Simulation summary

## Cs2PdS2 (space group Immm), (010) surface, 11.0 Å film
DFT (r2SCAN) results
surface energy: 0.51 J m⁻²

## InBiSe3 (space group Pnma), (100) surface plane, 14.7 Å slab
WC results
remark: doubtful: it includes the strain energy of another functional's geometry
surface energy: 0.37 J m⁻²

## Ag5Pd (space group Cmmm), (100) surface plane, 4.0 Å slab
PET-OMat-S (machine-learned potential) results
surface energy: 0.93 J m⁻²

## InAgPdRh (space group F-43m), (110) surface plane, 9.0 Å slab
DFT (r2SCAN) results
surface energy: 1.35 J m⁻²

## KHgTlTe (space group F-43m), (110) surface, 11.3 Å film
DFT (r2SCAN) results
remark: doubtful: the cells may differ in a second way, such as a distortion that only some of them made, so their differences needn't come from the stated change
surface energy: 0.17 J m⁻²

## ZnAg4Sc5 (space group P4/mmm), (110) surface plane, 9.5 Å slab
DFT (r2SCAN) results
surface energy: 1.29 J m⁻²

## Nb6CN2 (space group P-31m), (10-10) surface plane, 13.8 Å slab
DFT (PBEsol) results
surface energy: 2.99 J m⁻²

## ordered Ga0.4Al0.6N (space group C2/m), (001) surface plane, 9.2 Å slab
hybrid DFT (HSE06) results
surface energy: 2.09 J m⁻²

## PdFe2Ti3 (space group P4/mmm), (110) surface plane, 8.1 Å slab
EAM (force field) results
surface energy: 1.68 J m⁻²

## Fr4RbBr5 (space group Immm), (100) surface, 5.1 Å film
DFT (r2SCAN) results
surface energy: 0.16 J m⁻²

## AuNi (space group P4/nmm), (110) surface plane, 8.0 Å slab
EAM (force field) results
surface energy: 1.29 J m⁻²

## PtTi6Te2 (space group P-62m), (10-10) surface plane, 12.5 Å slab
PET-MAD-S 1.6 (machine-learned potential) results
surface energy: 1.31 J m⁻²

## CuLa3 (space group Imm2), (100) surface plane, 7.2 Å slab
r²SCAN+SOC results
remark: doubtful: it includes the strain energy of another functional's geometry
surface energy: 0.89 J m⁻²

## CdInSbSe (space group R3m), (11-20) surface, 13.4 Å film
DFT (PBEsol) results
surface energy: 0.33 J m⁻²

## HfRuPtSi2 (space group I-4m2), (100) surface, 7.9 Å film
PET-OMat-S (machine-learned potential) results
surface energy: 2.02 J m⁻²

## Y2C (space group P-3m1), (11-20) surface plane, 3.5 Å slab
DFT (PBEsol) results
surface energy: 1.11 J m⁻²